Computed values

(di-sec-butylamino)silane adsorbed on bare Cu(111), associative (non-dissociative) adsorption at 1.14 nm⁻² by rev-vdW-DF2 => shortest Si(adsorbate)-Cu(surface) bond length 2.41 angstrom